Within rev-vdW-DF2, SiSe (Cmc21) is found to have a calculated monolayer Eg,dir − Eg of 0.04 eV, a single-layer E_vac − E_VBM (E_vac − EF for a metal) of 5.07 eV, a vacuum-level shift from one side of a freestanding layer to the other of 0.00 eV, a calculated band gap increase from bulk to freestanding monolayer of 0.18 eV and an areal magnetization of an isolated monolayer of 0 μB per nm².
Within r²SCAN+D3, YPO4·2H2O (C2/c) is found to have a calculated monolayer Eg,dir − Eg of 0.00 eV, a single-layer E_vac − E_VBM (E_vac − EF for a metal) of 6.85 eV, a vacuum-level shift from one side of a freestanding layer to the other of 0.00 eV, a calculated band gap increase from bulk to freestanding monolayer of -0.85 eV and an areal magnetization of an isolated monolayer of 0 μB per nm².